Relaxed structures from a DFT study of a Ge vacancy near the interface of HfO2 on Ge(001)

They can include metastable forms and reference structures, such as a clean host or a free molecule. Learned potentials proposed many of the starting structures, and made any amorphous part.

A periodic cell (Ge175H8Hf74O172), relaxed in HSE06:
429
Lattice="11.3521 11.3521 0 -11.3521 11.3521 0 -0.0988 -0.4446 27.7928" pbc="T T T"
Ge -0.307 8.83 0.414
Ge 0.353 2.441 0.488
Ge -3.197 5.558 0.526
Ge -5.487 7.989 0.489
Ge 5.883 7.951 0.517
Ge 0.397 13.82 0.493
Ge -3.168 16.881 0.539
Ge -0.238 20.119 0.461
Ge -8.684 11.416 0.602
Ge -2.61 11.36 0.646
Ge 2.685 11.412 0.611
Ge 3.321 5.007 0.656
Ge 8.81 11.272 0.693
Ge -6.226 14.602 0.675
Ge 5.11 14.611 0.66
Ge 3.316 16.381 0.659
Ge -1.538 7.061 1.671
Ge -4.269 9.819 1.714
Ge 7.099 9.781 1.729
Ge -1.515 18.38 1.693
Ge 1.466 4.094 1.931
Ge 1.29 9.915 1.943
Ge -7.146 12.737 1.937
Ge 4.214 12.743 1.94
Ge 4.228 18.266 1.947
Ge 4.22 6.898 1.952
Ge -1.258 12.758 2.047
Ge 1.491 15.449 1.96
Ge 6.939 15.474 2.036
Ge 1.319 21.256 1.975
Ge -1.252 1.379 2.084
Ge -4.399 15.467 2.052
Ge -0.064 5.62 3.139
Ge 2.77 8.421 3.244
Ge -5.684 11.237 3.212
Ge 5.677 11.231 3.198
Ge -0.052 16.953 3.17
Ge -2.874 8.436 3.25
Ge 8.494 14.105 3.341
Ge -2.857 19.761 3.263
Ge 2.785 19.762 3.275
Ge -8.572 14.035 3.447
Ge -2.843 14.106 3.357
Ge 5.644 5.601 3.472
Ge 0.005 11.267 3.5
Ge 2.796 14.034 3.465
Ge 5.639 16.963 3.468
Ge 0.024 22.601 3.527
Ge 1.357 6.983 4.648
Ge -1.442 4.235 4.69
Ge -7.113 9.841 4.681
Ge 4.232 9.843 4.661
Ge -4.263 12.622 4.702
Ge 7.084 12.616 4.691
Ge -1.435 15.581 4.721
Ge 1.359 18.323 4.676
Ge 7.089 7.049 4.779
Ge -4.27 7.063 4.77
Ge -1.483 9.813 4.761
Ge -7.14 15.491 4.804
Ge 4.215 15.499 4.814
Ge -1.476 21.147 4.771
Ge -9.93 12.667 4.909
Ge 1.411 12.669 4.904
Ge 2.77 5.593 6.125
Ge -0.029 8.384 6.124
Ge -5.673 14.061 6.146
Ge 5.679 14.056 6.136
Ge -0.034 19.724 6.148
Ge -0.052 2.793 6.171
Ge -2.853 5.623 6.154
Ge -5.717 8.457 6.169
Ge 5.634 8.457 6.151
Ge -8.48 11.219 6.215
Ge -2.878 11.249 6.173
Ge 2.868 11.221 6.205
Ge 8.472 11.242 6.156
Ge -0.046 14.143 6.199
Ge 2.763 16.927 6.157
Ge -2.845 16.975 6.18
Ge -4.272 4.155 7.539
Ge 4.188 7.017 7.537
Ge 4.183 18.361 7.548
Ge -1.472 1.335 7.56
Ge 1.386 4.197 7.576
Ge -1.435 7.008 7.59
Ge 1.397 9.79 7.555
Ge -4.286 9.86 7.6
Ge 7.064 9.855 7.584
Ge -7.064 12.667 7.607
Ge -1.463 12.688 7.589
Ge 4.28 12.674 7.599
Ge -4.275 15.518 7.559
Ge 1.384 15.533 7.633
Ge -1.438 18.359 7.633
Ge 1.39 21.144 7.559
Ge -0.038 -0.116 8.944
Ge -5.739 5.567 8.929
Ge 5.619 5.597 8.946
Ge -2.856 2.771 8.991
Ge 2.826 2.761 8.96
Ge -0.031 5.586 8.999
Ge 2.785 8.391 9.009
Ge -2.84 8.455 9.001
Ge 8.492 8.466 9.024
Ge -0.016 11.23 8.963
Ge -5.668 11.262 9.048
Ge 5.687 11.265 9.015
Ge -2.858 14.132 9.008
Ge 2.83 14.081 9.014
Ge 2.768 19.738 9.012
Ge -0.034 16.939 9.059
Ge 1.385 1.316 10.312
Ge -4.308 7 10.301
Ge -1.402 4.149 10.42
Ge 4.215 4.194 10.405
Ge 1.333 7.001 10.443
Ge 7.017 7.038 10.363
Ge -7.144 9.817 10.369
Ge 4.226 9.842 10.359
Ge 1.415 12.606 10.391
Ge -4.243 12.713 10.437
Ge 7.111 12.694 10.412
Ge 4.22 15.545 10.434
Ge -1.404 9.854 10.465
Ge 9.939 9.869 10.476
Ge -1.427 15.504 10.471
Ge 1.341 18.372 10.498
Ge -2.857 5.649 11.711
Ge -5.742 8.362 11.738
Ge -8.574 11.26 11.726
Ge 0.028 2.671 11.816
Ge 2.728 5.557 11.83
Ge 5.62 8.468 11.802
Ge 2.824 11.185 11.83
Ge 0.03 14.006 11.825
Ge -5.701 14.128 11.808
Ge 5.655 14.083 11.795
Ge -2.883 17.031 11.762
Ge -2.763 11.354 11.864
Ge 8.575 11.359 11.88
Ge 2.734 16.917 11.886
Ge -0.006 8.434 11.951
Ge -0.036 19.805 11.991
Ge -4.32 9.9 13.024
Ge -4.112 4.076 13.081
Ge 7.032 9.986 13.134
Ge -7.21 12.71 13.124
Ge -7.171 6.983 13.241
Ge 3.968 7.18 13.161
Ge 4.209 12.674 13.176
Ge -4.233 15.552 13.156
Ge 1.323 4.148 13.283
Ge -1.477 6.976 13.287
Ge -9.895 9.938 13.317
Ge 1.322 15.476 13.308
Ge -1.329 1.345 13.407
Ge 1.648 9.62 13.402
Ge -1.269 12.625 13.414
Ge -1.523 18.358 13.373
O 2.768 8.293 13.872
Ge -5.472 5.621 14.297
Ge 5.68 5.795 14.396
Ge -5.844 11.183 14.392
Ge -2.289 3.299 14.546
Ge -0.562 5.086 14.5
Ge -3.186 8.338 14.474
Ge -2.325 14.633 14.503
Ge -0.584 16.414 14.492
Ge 8.116 8.377 14.585
Ge -8.188 8.757 14.621
Ge 5.598 11.293 14.591
Ge 2.661 13.873 14.648
Ge 2.616 2.537 14.65
O -4.564 7.167 14.685
O 6.648 7.305 14.798
Ge 0.276 0.102 14.894
Ge 0.41 11.322 14.946
O -6.974 10.026 15.207
O 1.471 1.365 15.498
O 4.617 10.175 15.46
H -5.037 11.877 15.5
H 6.498 12.178 15.499
O 1.556 12.659 15.497
H -0.106 5.403 15.914
H -0.183 16.628 15.943
O -5.486 5.203 16.016
O -7.798 14.147 16.084
O 3.551 14.166 16.107
O -5.531 16.633 16.094
O -2.773 3.035 16.213
O -3.398 8.793 16.172
O -2.77 14.438 16.188
O 2.581 19.756 16.2
O 3.146 5.58 16.251
O 7.981 8.835 16.288
O 3.053 16.912 16.303
O -0.346 22.059 16.327
O -0.358 10.877 16.428
O 1.166 8.365 16.453
O -2.871 5.889 16.672
O -2.977 17.387 16.701
Hf -4.728 7.123 16.842
O 0.111 19.128 16.926
Hf 6.51 7.207 16.96
O 4.634 7.953 17.211
O -6.338 8.08 17.172
Hf 2.176 6.959 17.338
O -9.104 10.696 17.392
O 2.33 10.655 17.389
O -6.923 12.016 17.434
Hf -3.843 15.596 17.438
Hf 1.888 18.139 17.379
Hf -3.881 4.179 17.462
Hf 4.066 4.339 17.49
Hf -7.135 9.889 17.515
Hf 4.287 9.949 17.46
O -3.043 11.795 17.497
O 8.307 11.886 17.538
O 4.461 12.089 17.513
O -5.531 14.404 17.464
O 5.787 14.397 17.515
Hf 4.034 15.718 17.531
Hf -8.843 12.684 17.686
Hf 2.541 12.672 17.666
O 0.403 5.942 17.839
O -1.234 8.487 17.942
Hf 0.564 9.658 17.915
O -5.099 10.362 17.855
O 6.255 10.357 17.922
Hf 0.539 20.94 17.879
O 2.229 3.351 18.044
Hf -4.962 12.494 18.001
O 0.25 16.944 17.959
Hf -3.027 9.776 18.054
Hf 6.382 12.528 18.056
O 2.248 14.655 18.102
Hf -1.477 18.169 18.119
Hf -1.568 6.554 18.178
Hf 8.301 9.918 18.163
O -5.488 5.654 18.35
O -5.403 17.04 18.439
O -3.635 7.706 18.541
O -1.368 20.192 18.491
O 0.477 1.28 18.56
O 7.674 7.756 18.574
O 0.57 12.512 18.602
Hf -1.507 12.731 18.577
Hf -1.586 1.621 18.657
O -0.903 3.701 18.849
O 2.954 5.607 18.838
O 1.999 19.618 18.795
O 1.978 8.225 18.924
O -3.384 13.956 18.867
O 7.977 14.051 18.922
O 2.853 16.978 18.854
O -3.063 5.221 19.008
O -0.92 14.717 18.951
O -2.899 16.529 18.991
O -1.397 10.692 19.085
Hf 0.963 4.374 19.175
Hf 0.876 15.511 19.247
O 9.775 11.113 19.408
O -7.256 9.899 19.543
O 4.104 9.879 19.593
O -10.413 10.285 19.791
O -8.474 12.505 19.752
O 2.979 12.486 19.767
Hf -4.562 6.458 19.941
O 1.015 10.256 19.874
O -5.548 12.255 19.876
O 5.843 12.269 19.943
O -7.01 15.051 19.856
O 4.294 15.101 19.891
O -3.663 10.149 20.006
Hf -4.403 17.8 19.997
O -1.138 6.295 20.135
O 7.62 10.105 20.093
O -1.119 17.961 20.095
Hf -2.402 15.104 20.422
Hf -2.2 4.092 20.529
O -5.381 8.166 20.536
Hf 0.966 0.873 20.579
O 6.045 8.126 20.625
Hf -8.872 9.146 20.647
Hf 1.18 12.143 20.646
O -1.575 12.814 20.618
O -1.36 1.969 20.733
O 1.204 2.953 20.728
Hf 2.522 9.069 20.712
Hf 5.716 10.229 20.748
Hf -5.573 10.25 20.706
Hf 3.502 5.4 20.795
O 1.212 14.177 20.822
Hf 3.378 16.777 20.809
O 1.339 5.492 20.904
Hf -6.903 13.392 20.89
Hf 4.492 13.433 20.914
O 1.177 16.753 20.929
Hf -2.003 10.502 21.108
Hf 9.239 10.406 21.226
O 3.326 18.701 21.296
O -3.497 5.501 21.356
O 3.425 7.304 21.352
O -3.428 16.657 21.351
O 5.45 5.737 21.485
O -6.008 5.789 21.467
O -0.961 15.236 21.847
Hf -0.343 6.695 21.939
O -1.906 8.657 21.892
Hf -0.4 18.164 21.894
O -0.831 4.441 21.958
O -7.213 9.566 22.026
O 2.072 10.813 22.035
O -9.362 10.878 21.962
O 0.869 19.735 22.008
O -1.891 19.924 21.976
O -3.254 3.162 22.125
O 0.884 8.35 22.067
O 4.21 9.513 22.118
O 10.879 11.269 22.148
O -3.367 14.293 22.121
O -0.399 11.249 22.218
O -5.97 11.706 22.276
Hf 5.172 7.7 22.433
Hf -6.245 7.768 22.385
O -3.079 11.546 22.445
O 5.428 11.673 22.357
Hf 1.061 3.961 22.53
O 3.079 4.405 22.494
O 8.261 11.637 22.47
O -8.17 13.126 22.452
O 3.222 13.091 22.453
O -6.018 14.471 22.521
O 5.365 14.49 22.534
O 3.004 15.725 22.479
Hf 0.967 15.262 22.578
O -4.657 9.321 22.685
Hf -1.766 1.921 22.805
Hf -4.618 4.581 22.77
O 6.798 9.265 22.809
Hf -1.692 13.243 22.776
Hf -4.587 15.828 22.789
O 0.287 2.152 23.308
Hf -7.765 11.252 23.299
Hf 0.608 21.275 23.325
O -1.758 6.542 23.423
O 6.786 6.692 23.409
O -4.603 6.806 23.351
Hf 0.615 9.885 23.381
Hf 3.63 11.243 23.363
O 0.324 13.443 23.409
O -1.801 17.81 23.393
O 0.821 5.821 23.481
O 0.664 17.096 23.474
Hf -2.989 8.247 23.639
Hf 8.374 8.179 23.743
Hf -4.633 11.184 23.846
Hf 6.74 11.142 23.936
Hf 3.83 14.595 23.938
Hf -7.514 14.564 23.951
O -8.938 9.806 24.224
O -6.772 7.53 24.321
O 2.423 9.835 24.326
O 4.617 7.491 24.374
O -1.033 9.125 24.383
O -1.825 14.768 24.422
O -0.978 20.434 24.391
O -1.856 3.404 24.461
O 1.844 3.702 24.609
O -6.411 10.467 24.649
O -2.061 12.35 24.631
O 1.854 15.057 24.631
O -4.005 4.709 24.687
O 4.985 10.454 24.727
O 9.446 12.295 24.663
O 4.859 16.137 24.704
O 4.877 4.73 24.758
O -4.656 12.984 24.847
O -3.981 15.899 24.765
O -3.395 9.911 24.9
O -8.329 12.749 24.879
O 3.102 12.768 24.9
O 6.885 12.935 24.944
O 8.034 9.898 24.977
O -10.987 11.214 25.028
Hf -2.046 5.423 25.069
O 0.294 11.237 25.081
Hf -1.991 16.731 25.073
Hf 1.054 1.774 25.157
Hf 1.118 13.098 25.233
Hf 6.071 6.282 25.325
Hf -5.283 6.359 25.273
Hf 1.454 5.726 25.428
Hf 1.445 17.073 25.413
O -3.248 7.072 25.471
O -3.228 18.35 25.513
Hf 3.645 8.84 25.61
Hf -7.73 8.87 25.562
Hf -1.619 10.646 25.577
Hf 9.829 10.584 25.616
Hf -3.087 13.792 25.673
O 2.168 18.862 25.709
O 2.186 7.504 25.789
Hf 8.466 13.673 25.809
O -0.359 5.701 26.106
O -0.349 17.072 26.137
O -0.297 2.363 26.646
O -6.147 7.844 26.656
O 5.235 7.802 26.681
O -0.18 13.804 26.659
O 2.592 4.869 26.88
H 0.263 8.004 26.898
O 2.575 16.277 26.895
O -2.748 4.14 26.955
O -2.844 11.944 26.994
O 8.62 11.872 27.046
H 5.479 13.771 27.042
O -2.713 15.463 26.976
H 0.362 19.306 26.954
H -5.859 13.764 27.053
O -8.04 9.963 27.219
O 3.375 9.942 27.269
O -4.667 6.089 27.609
O 9.924 9.707 27.606
O -1.501 9.774 27.568
O -9.84 12.219 27.603
O 1.553 12.227 27.594
O -4.658 17.396 27.632

A periodic cell (Ge175H8Hf74O172, charge -1, net moment 1 μB), relaxed in HSE06:
429
Lattice="11.3521 11.3521 0 -11.3521 11.3521 0 -0.0988 -0.4446 27.7928" pbc="T T T"
Ge -0.31 8.825 0.425
Ge 0.345 2.449 0.476
Ge -3.203 5.555 0.517
Ge 5.884 7.947 0.512
Ge -5.489 7.986 0.486
Ge 0.392 13.82 0.49
Ge -3.17 16.878 0.531
Ge -0.248 20.118 0.465
Ge -8.695 11.426 0.59
Ge -2.608 11.357 0.644
Ge 2.681 11.413 0.607
Ge 3.31 5.009 0.655
Ge 8.806 11.271 0.682
Ge -6.238 14.603 0.672
Ge 5.099 14.605 0.658
Ge 3.308 16.377 0.669
Ge -1.548 7.057 1.675
Ge -4.274 9.818 1.713
Ge 7.092 9.782 1.726
Ge -1.525 18.378 1.696
Ge 1.455 4.097 1.931
Ge 4.214 6.899 1.948
Ge 1.287 9.916 1.946
Ge -7.158 12.738 1.936
Ge 4.205 12.74 1.945
Ge 4.224 18.263 1.946
Ge -1.261 12.756 2.049
Ge 1.483 15.444 1.967
Ge -4.407 15.466 2.046
Ge 6.932 15.471 2.028
Ge 1.309 21.265 1.967
Ge -1.259 1.382 2.074
Ge -0.073 5.619 3.146
Ge 2.765 8.42 3.249
Ge -5.695 11.236 3.21
Ge 5.667 11.226 3.203
Ge -0.064 16.95 3.172
Ge -2.883 8.434 3.256
Ge 8.487 14.103 3.339
Ge -2.869 19.76 3.266
Ge 2.775 19.765 3.264
Ge -8.586 14.035 3.45
Ge -2.853 14.105 3.356
Ge 5.635 5.601 3.472
Ge -0.001 11.264 3.507
Ge 2.785 14.026 3.472
Ge 5.636 16.957 3.469
Ge 0.012 22.605 3.526
Ge -1.453 4.233 4.695
Ge 1.346 6.984 4.656
Ge -7.123 9.835 4.676
Ge 4.221 9.843 4.673
Ge -4.272 12.617 4.702
Ge 7.075 12.616 4.692
Ge -1.444 15.577 4.724
Ge 1.35 18.327 4.669
Ge 4.199 4.141 4.809
Ge -4.277 7.058 4.777
Ge 7.074 7.051 4.785
Ge -1.49 9.808 4.77
Ge 9.86 9.8 4.773
Ge 4.209 15.494 4.816
Ge -9.946 12.672 4.915
Ge 1.403 12.663 4.917
Ge 2.757 5.594 6.138
Ge -0.034 8.384 6.141
Ge 5.666 14.046 6.144
Ge -5.683 14.06 6.146
Ge 2.751 16.929 6.149
Ge -0.048 19.725 6.144
Ge -0.065 2.799 6.186
Ge -2.857 5.622 6.167
Ge -5.726 8.456 6.17
Ge 5.618 8.454 6.165
Ge -8.492 11.215 6.209
Ge -2.889 11.246 6.18
Ge 2.853 11.214 6.225
Ge 8.449 11.238 6.167
Ge -0.059 14.138 6.207
Ge -2.858 16.973 6.18
Ge -4.283 4.15 7.543
Ge 4.174 18.356 7.546
Ge 1.368 4.208 7.6
Ge -1.439 7.005 7.608
Ge 4.162 7.025 7.558
Ge -4.288 9.845 7.608
Ge 1.381 9.787 7.586
Ge 7.03 9.864 7.606
Ge -7.075 12.658 7.603
Ge -1.468 12.674 7.599
Ge 4.269 12.669 7.618
Ge 9.86 12.686 7.566
Ge -4.284 15.516 7.564
Ge 1.381 15.534 7.627
Ge -1.453 18.363 7.633
Ge 1.377 21.143 7.558
Ge -0.054 -0.12 8.947
Ge 5.604 5.596 8.945
Ge 5.6 16.914 8.934
Ge -2.879 2.76 9.004
Ge 2.818 2.752 8.956
Ge -0.028 5.61 9.046
Ge -2.819 8.47 9.027
Ge 8.468 8.463 9.026
Ge -0.019 11.243 8.998
Ge -5.672 11.259 9.041
Ge -2.861 14.13 9.011
Ge 2.807 14.077 9.019
Ge -0.041 16.941 9.047
Ge 2.76 19.74 9.009
Ge 2.775 8.398 9.052
Ge 5.632 11.237 9.065
Ge 1.375 1.309 10.314
Ge -4.309 6.994 10.288
Ge -1.419 4.142 10.423
Ge 4.207 4.181 10.402
Ge 6.98 7.051 10.372
Ge -7.148 9.815 10.368
Ge 1.469 12.569 10.422
Ge -4.242 12.698 10.435
Ge 7.069 12.692 10.425
Ge 4.211 15.531 10.435
Ge 1.303 7.051 10.519
Ge -1.338 9.812 10.529
Ge 4.103 9.91 10.459
Ge 9.915 9.869 10.476
Ge -1.418 15.504 10.467
Ge 1.332 18.374 10.491
Ge -2.9 5.615 11.715
Ge -5.734 8.363 11.732
Ge -8.577 11.26 11.73
Ge -2.885 17.039 11.735
Ge 0.01 2.656 11.819
Ge 2.711 5.532 11.819
Ge 5.546 8.463 11.805
Ge -2.739 11.35 11.85
Ge 0.046 13.995 11.805
Ge 5.585 14.034 11.835
Ge -5.694 14.122 11.799
Ge 8.533 11.344 11.884
Ge 2.727 16.917 11.877
Ge 2.503 10.976 12.03
Ge -0.046 19.811 11.983
Ge 0.152 8.553 12.165
Ge -4.301 9.898 13.014
Ge -4.152 4.036 13.088
Ge 6.971 9.979 13.134
Ge 4.061 12.581 13.113
Ge -7.204 12.711 13.127
Ge -4.174 15.512 13.131
Ge -7.171 6.982 13.226
Ge -1.472 6.97 13.205
Ge 4.042 7.018 13.204
Ge 1.305 4.137 13.286
Ge -9.901 9.935 13.325
Ge 1.323 15.477 13.302
Ge -1.354 1.326 13.404
Ge -1.264 12.636 13.41
Ge -1.538 18.368 13.357
Ge -5.483 5.612 14.3
O 2.978 7.912 14.286
Ge 5.776 5.713 14.37
Ge -3.174 8.307 14.445
Ge -5.827 11.178 14.379
Ge -2.303 3.283 14.543
Ge -0.603 5.086 14.471
Ge 1.553 8.989 14.524
Ge -2.287 14.633 14.472
Ge -0.578 16.434 14.472
Ge 8.091 8.386 14.568
Ge -8.174 8.758 14.615
Ge 5.51 11.299 14.565
Ge 2.613 2.532 14.652
O -4.578 7.163 14.687
Ge 2.682 13.898 14.664
O 6.647 7.28 14.804
Ge 0.261 0.103 14.898
Ge 0.42 11.403 15.036
O -6.956 10.023 15.208
O 1.468 1.357 15.507
O 4.584 10.159 15.487
H -5.031 11.88 15.495
H 6.416 12.179 15.484
O 1.54 12.786 15.614
H -0.133 5.395 15.884
H -0.187 16.668 15.923
O -5.484 5.208 16.031
O -7.81 14.117 16.108
O 3.606 14.212 16.11
O -5.498 16.603 16.096
O -2.742 3.028 16.235
O -8.72 8.417 16.218
O 1.255 8.405 16.228
O -3.385 8.788 16.153
O -2.752 14.454 16.166
O 3.175 5.533 16.267
O 7.952 8.836 16.282
O 3.068 16.938 16.315
O -0.361 22.084 16.35
O -0.394 11.047 16.565
O -2.854 5.894 16.661
O -2.991 17.408 16.699
Hf -4.705 7.127 16.829
Hf 6.497 7.194 16.948
O 0.126 19.157 16.934
O 4.541 7.918 17.229
O -6.309 8.074 17.21
Hf 2.326 6.972 17.312
O -9.105 10.699 17.397
O 2.306 10.663 17.382
O -6.913 12.003 17.435
Hf -3.824 15.591 17.408
Hf 1.901 18.165 17.383
Hf -3.852 4.188 17.46
Hf 4.098 4.303 17.516
Hf -7.137 9.878 17.501
Hf 4.27 9.951 17.474
O -3.03 11.786 17.498
O 8.287 11.886 17.528
O 4.454 12.085 17.509
O -5.514 14.39 17.466
O 5.814 14.403 17.538
Hf 4.058 15.738 17.524
Hf -8.835 12.69 17.664
Hf 2.547 12.701 17.655
O 0.482 6 17.795
O -1.147 8.498 17.849
O 6.236 10.333 17.938
O -5.081 10.352 17.859
Hf 0.527 20.968 17.895
Hf -3.014 9.77 18.021
Hf 0.514 9.809 18.034
Hf -4.946 12.48 17.99
Hf 6.375 12.526 18.037
O 0.257 16.964 17.956
O 2.254 3.367 18.073
Hf -1.51 6.571 18.136
Hf 8.291 9.912 18.14
O 2.259 14.666 18.111
Hf -1.472 18.172 18.11
O -5.451 5.659 18.361
O -5.402 17.041 18.436
O -3.575 7.719 18.529
Hf -1.465 12.714 18.537
O -1.381 20.188 18.495
O 0.496 1.287 18.552
Hf -1.57 1.623 18.619
O 7.661 7.756 18.559
O 0.618 12.46 18.652
O -0.867 3.722 18.823
O 2.999 5.668 18.821
O 1.953 8.314 18.835
O -3.353 13.945 18.845
O 2.004 19.636 18.803
O 8.02 14.068 18.934
O -0.879 14.692 18.929
O 2.854 16.985 18.863
O -3.014 5.237 18.993
O -2.876 16.52 18.968
O -1.357 10.653 19.065
Hf 0.977 4.422 19.155
Hf 0.894 15.546 19.244
O 9.789 11.116 19.361
O -7.243 9.908 19.536
O 4.097 9.889 19.601
O -8.456 12.518 19.746
O -10.412 10.299 19.805
O 3.014 12.494 19.78
O -6.999 15.062 19.837
Hf -4.514 6.477 19.929
O 0.99 10.27 19.948
O -5.529 12.263 19.867
O 5.863 12.274 19.932
O 4.315 15.108 19.901
O -3.629 10.166 19.992
Hf -4.39 17.799 19.984
O -1.078 6.361 20.088
O 7.637 10.108 20.082
O -1.115 17.966 20.087
Hf -2.387 15.083 20.393
Hf -2.186 4.075 20.497
O -5.351 8.177 20.521
Hf 0.987 0.904 20.57
O 6.055 8.128 20.609
Hf -8.855 9.16 20.645
O -1.556 12.784 20.59
O -1.327 1.966 20.707
O 1.223 2.981 20.712
Hf 2.53 9.07 20.712
Hf 5.733 10.233 20.737
Hf -5.55 10.257 20.684
Hf 1.245 12.19 20.695
Hf 3.523 5.406 20.79
O 1.244 14.211 20.817
Hf 3.402 16.784 20.812
O 1.369 5.515 20.888
Hf -6.888 13.396 20.88
Hf 4.523 13.439 20.92
O 1.184 16.776 20.938
Hf -1.977 10.508 21.106
Hf 9.272 10.411 21.19
O -3.455 5.506 21.338
O 3.442 7.317 21.318
O -3.412 16.642 21.324
O 3.35 18.711 21.289
O 5.465 5.742 21.477
O -5.977 5.797 21.453
O -0.946 15.209 21.827
O -0.813 4.468 21.912
Hf -0.346 6.71 21.926
O -1.881 8.655 21.89
Hf -0.385 18.177 21.883
O -7.191 9.577 22.016
O 2.093 10.805 22.043
O -9.348 10.893 21.958
O 0.885 19.745 22.003
O -1.876 19.936 21.959
O -3.238 3.155 22.096
O 0.906 8.349 22.067
O 4.221 9.517 22.111
O 10.89 11.284 22.142
O -3.352 14.283 22.097
O -0.392 11.253 22.247
O -5.953 11.714 22.263
O 5.44 11.682 22.344
Hf 5.191 7.709 22.424
Hf -6.221 7.779 22.372
O -3.062 11.545 22.437
O 8.277 11.629 22.441
O -8.154 13.134 22.439
O 3.222 13.093 22.437
Hf 1.07 3.978 22.514
O 3.092 4.419 22.489
O -6.007 14.483 22.511
O 3.014 15.744 22.489
O 5.375 14.506 22.551
Hf 0.974 15.279 22.582
Hf -4.586 4.589 22.744
O -4.636 9.323 22.679
Hf -1.751 1.909 22.787
O 6.8 9.266 22.793
Hf -1.672 13.238 22.764
Hf -4.561 15.826 22.771
O 0.296 2.167 23.294
O -4.59 6.805 23.339
Hf -7.748 11.261 23.289
Hf 0.623 21.288 23.317
O -1.755 6.538 23.416
O 6.8 6.697 23.39
Hf 0.629 9.882 23.389
Hf 3.648 11.249 23.366
O 0.351 13.441 23.393
O -1.796 17.813 23.372
O 0.826 5.829 23.467
O 0.659 17.102 23.476
Hf -2.977 8.246 23.639
Hf 8.384 8.183 23.724
Hf -4.618 11.187 23.836
Hf 6.76 11.148 23.922
Hf -7.505 14.575 23.945
Hf 3.836 14.613 23.949
O -8.923 9.815 24.213
O -6.756 7.54 24.306
O 2.442 9.842 24.327
O -1.857 3.406 24.438
O 4.629 7.494 24.36
O -1.016 9.117 24.387
O -1.812 14.77 24.407
O -0.963 20.437 24.378
O 1.852 3.71 24.596
O -6.394 10.476 24.64
O -2.026 12.349 24.623
O 9.455 12.29 24.643
O 1.854 15.063 24.633
O -4.013 4.713 24.665
O 5.007 10.462 24.718
O -3.971 15.913 24.742
O 4.878 4.732 24.771
O -4.622 12.985 24.837
O 4.831 16.143 24.76
O -3.379 9.916 24.892
O -8.32 12.759 24.867
O 3.112 12.778 24.892
O 6.901 12.936 24.929
O 8.047 9.899 24.957
O -10.977 11.223 25.017
Hf -2.048 5.421 25.065
O 0.313 11.232 25.085
Hf -1.985 16.736 25.059
Hf 1.062 1.783 25.15
Hf 1.124 13.097 25.234
Hf 6.082 6.286 25.314
Hf -5.287 6.361 25.269
Hf 1.458 5.728 25.419
Hf 1.449 17.077 25.42
O -3.244 7.073 25.463
O -3.216 18.359 25.495
Hf 3.656 8.839 25.609
Hf -7.721 8.875 25.556
Hf -1.603 10.643 25.578
Hf 9.841 10.582 25.607
Hf -3.053 13.781 25.674
O 2.184 18.864 25.697
O 2.198 7.505 25.774
Hf 8.484 13.669 25.798
O -0.358 5.701 26.089
O -0.351 17.08 26.13
O -0.307 2.365 26.628
O -6.146 7.848 26.649
O -0.188 13.797 26.65
O 5.242 7.804 26.672
O -2.752 4.143 26.934
O 2.573 4.869 26.879
H 0.254 7.991 26.907
O 2.543 16.28 26.914
O -2.828 11.942 26.985
O 8.627 11.869 27.028
H -5.875 13.767 27.049
H 5.461 13.763 27.039
O -2.712 15.466 26.96
H 0.349 19.297 26.96
O -8.05 9.977 27.199
O 3.37 9.948 27.256
O -4.67 6.089 27.593
O 9.92 9.706 27.592
O -1.499 9.771 27.565
O -9.842 12.235 27.579
O 1.555 12.234 27.582
O -4.654 17.397 27.612
